First-principles data

CH3CH2I* → C2H5* + I* on Ru(0001) precovered with 9.8 O/nm², 1.02 nm² cell by harmonic transition-state theory on r2SCAN+rVV10//rev-vdW-DF2 (remark: the same calculation in rev-vdW-DF2 missed its lab check on clean surfaces' barriers; a structure isn't fully relaxed; any barrier to entering the layer is left out) → log10 of the probability of reaction per impinging gas molecule at 300 °C, provided the layer does not block it 0.0
reaction Co(tmeda)Cl2* → Co(tmeda)Cl* + Cl* on Co/Si-terminated CoSi(100) precovered with 3.8 I per nm², 1.56 nm² cell, tmeda: tetramethylethylenediamine by harmonic transition-state theory on RPBE//rev-vdW-DF2 (remark: the search may have missed a lower arrangement of the layer; any barrier to entering the layer is left out; may be too fast, as any rise to the separated fragments isn't counted) → log10 of the probability of reaction per impinging gas molecule at 300 °C, provided the layer does not block it -13.7
the reaction HCOOH* → CHOH* + O* on Ir(111) precovered with 2.5 Me-amd per nm², 1.61 nm² cell, Me-amd: N,N'-dimethylacetamidinate by harmonic transition-state theory on r2SCAN+rVV10//rev-vdW-DF2 (remark: the same calculation in rev-vdW-DF2 missed its lab check on clean surfaces' barriers; any barrier to entering the layer is left out) → log10 of the probability of reaction per impinging gas molecule at 300 °C, provided the layer does not block it -4.0
splitting of RhCl(PF3)2* into RhCl(PF3)* and PF3* on the (211) face of rhodium with preadsorbed boron at 11.2 × 10¹⁴ cm⁻², 1.78 nm² cell by harmonic transition-state theory on r2SCAN+rVV10//rev-vdW-DF2 (remark: the same calculation in rev-vdW-DF2 missed its lab check on clean surfaces' barriers; the surface itself rearranges; the slab's lower magnetic state isn't used; may be too fast, as any rise to the separated fragments isn't counted) → log10 of the reactive sticking coefficient at 300 °C 0.0
elementary step CH3OH* → CH3O* + H* on CH2CHCH2-covered Mo(321) with 2.7 preadsorbed CH2CHCH2 per nm², 1.11 nm² cell by harmonic transition-state theory on optB88-vdW//rev-vdW-DF2 (remark: the same calculation in rev-vdW-DF2 missed its lab check on clean surfaces' barriers; any barrier to entering the layer is left out) → log10 of the probability of reaction per impinging gas molecule at 300 °C, provided the layer does not block it 0.0
NbCl5* dissociation into NbCl4* and Cl* on Si-terminated NbSi2(10-12) with 16.9 preadsorbed Nb atoms per nm², 1.53 nm² cell by harmonic transition-state theory on optB88-vdW//rev-vdW-DF2 (remark: the same calculation in rev-vdW-DF2 missed its lab check on clean surfaces' barriers; the surface itself rearranges; counts from the reactant's rearranged layer; the top may be too high, as its layer is in a higher form than the reactant's; the layer is metastable; only an estimate, as no saddle converged; may be too fast, as any rise to the separated fragments isn't counted) → log10 of the reactive sticking coefficient at 300 °C 0.0
MoCl4* dissociation into MoCl3* and Cl* on Si-terminated Mo3Si(110) with 5.9 preadsorbed I atoms per nm², 1.35 nm² cell by harmonic transition-state theory on RPBE//rev-vdW-DF2 (remark: may be too fast, as any rise to the separated fragments isn't counted) → log10 of the probability of reaction per impinging gas molecule at 300 °C, provided the layer does not block it -22.8
the reaction SiHCl3* → SiCl3* + H* on Si-terminated C54-TiSi2(111) precovered with 13.2 F per nm², 1.36 nm² cell by harmonic transition-state theory on RPBE//rev-vdW-DF2 (remark: the barrier may be too high, as the path starts above the reactants' lowest state; the surface itself rearranges; counts from the reactant's rearranged layer; the top may be too high, as its layer is in a higher form than the reactant's; the search may have missed a lower arrangement of the layer; may include a further rebuilding of the surface; the layer is metastable; may be too fast, as any rise to the separated fragments isn't counted) → log10 of the probability of reaction per impinging gas molecule at 300 °C, provided the layer does not block it -29.7
reaction Ni(iPr-amd)2* → Ni(iPr-amd)* + iPr-amd* on Al/Ni-terminated NiAl(110) precovered with 21.9 Ni per nm², 1.64 nm² cell, iPr-amd: N,N'-diisopropylacetamidinate by harmonic transition-state theory on RPBE//rev-vdW-DF2 (remark: the barrier may be far too high, as the path may not begin at the reactant's lowest pose; the surface itself rearranges; may include the slab's own magnetism; the program warned about an electronic state; may be too fast, as any rise to the separated fragments isn't counted) → log10 of the reactive sticking coefficient at 300 °C -3.5
SiH3CH3* → CH3* + SiH3* on Si-terminated TaSi2(10-12) with 3.9 N(CH3)2 nm⁻² preadsorbed, 1.53 nm² cell by harmonic transition-state theory on r2SCAN+rVV10//rev-vdW-DF2 (remark: the same calculation in rev-vdW-DF2 missed its lab check on clean surfaces' barriers; the layer rearranges into a higher form than its reference, and a lower one may exist; only an estimate, as no saddle converged) → log10 of the probability of reaction per impinging gas molecule at 300 °C, provided the layer does not block it -21.5
reaction Ni(EtCp)2* → Ni(cyclo[C(CHCH3)CHCHCHCH])(EtCp)* + H* on Ni/Si-terminated NiSi(111) precovered with 2.6 H per nm², 1.54 nm² cell by harmonic transition-state theory on RPBE//rev-vdW-DF2 (remark: any barrier to entering the layer is left out; may be too fast, as any rise to the separated fragments isn't counted) → log10 of the probability of reaction per impinging gas molecule at 300 °C, provided the layer does not block it -12.5
reaction Ni(CO)4* → Ni(CO)3* + CO* on Ni-terminated δ-Ni2Si(100) (axes b < a < c) precovered with 13.4 Si per nm², 1.05 nm² cell by harmonic transition-state theory on r2SCAN+rVV10//rev-vdW-DF2 (remark: the same calculation in rev-vdW-DF2 missed its lab check on clean surfaces' barriers; may be too fast, as any rise to the separated fragments isn't counted) → log10 of the reactive sticking coefficient at 300 °C 0.0
elementary step Co(CH2CHCH2)(CO)3* → Co(CO)3* + CH2CHCH2* over the Si termination of CoSi2(111) in the presence of preadsorbed cobalt (6.1 atoms/nm²), 1.49 nm² cell by harmonic transition-state theory on r2SCAN+rVV10//rev-vdW-DF2 (remark: the same calculation in rev-vdW-DF2 missed its lab check on clean surfaces' barriers; the barrier may be far too high, as the path may not begin at the reactant's lowest pose; may include the slab's own magnetism; a lower path, on which other bonds change too, may exist; only an estimate, as no saddle converged; may be too fast, as any rise to the separated fragments isn't counted) → log10 of the reactive sticking coefficient at 300 °C 0.0
the reaction TiCpCl3* → Ti(cyclo[CCHCHCHCH])Cl3* + H* on Al-terminated γ-TiAl(110) precovered with 7.3 Cl per nm², 1.37 nm² cell by harmonic transition-state theory on rev-vdW-DF2 (remark: this method missed its lab check on clean surfaces' barriers; the surface itself rearranges; counts from the reactant's rearranged layer; the top may be too high, as its layer is in a higher form than the reactant's; the search may have missed a lower arrangement of the layer; may include a further rebuilding of the surface; the layer is metastable; any barrier to entering the layer is left out; may be too fast, as any rise to the separated fragments isn't counted) → log10 of the probability of reaction per impinging gas molecule at 300 °C, provided the layer does not block it -6.0
surface step Mo(CO)6* → Mo(CO)5* + CO* on Si-terminated tetragonal MoSi2(112) with a preadsorbed I coverage of 4.8 nm⁻², 1.65 nm² cell by harmonic transition-state theory on RPBE//rev-vdW-DF2 (remark: may be too fast, as any rise to the separated fragments isn't counted) → log10 of the probability of reaction per impinging gas molecule at 300 °C, provided the layer does not block it -24.2
the reaction Pt(CH3)2(CO)2* → Pt(CH2)(CH3)(CO)2* + H* on Si-terminated PtSi(011) (axes b < a < c) precovered with 17.7 Pt per nm², 1.58 nm² cell by harmonic transition-state theory on rev-vdW-DF2 (remark: this method missed its lab check on clean surfaces' barriers; the surface itself rearranges; only an estimate, as no saddle converged; may be too fast, as any rise to the separated fragments isn't counted) → log10 of the reactive sticking coefficient at 300 °C 0.0
SiBr3N(CH3)2* → SiBr2N(CH3)2* + Br* on Si-terminated HfSi(210) (b < c < a) by harmonic transition-state theory on RPBE//rev-vdW-DF2 (remark: the saddle is mainly another motion than the bond's breaking) → log10 of the reactive sticking coefficient at 300 °C -11.9
WOCl4* → WCl4* + O* on W-precovered, Si-terminated tetragonal WSi2(112) (18.5 W/nm²), 1.24 nm² cell by harmonic transition-state theory on rev-vdW-DF2 (remark: this method missed its lab check on clean surfaces' barriers; the barrier may be far too high, as the path may not begin at the reactant's lowest pose; the saddle has no imaginary mode on a rigid slab; the layer is metastable; may be too fast, as any rise to the separated fragments isn't counted; further bonds break past the saddle) → log10 of the reactive sticking coefficient at 300 °C 0.0